Simulation summary

surface reaction H2O2* → OOH* + H* over Rh(111) at a Me-amd coverage of 2.5 per nm², 1.57 nm² cell, Me-amd: N,N'-dimethylacetamidinate
functional: rev-vdW-DF2
remark: this method missed its lab check on clean surfaces' barriers; a reactant or product has no intact minimum
energy barrier for the surface reaction from the adsorbed initial state: 0.49 eV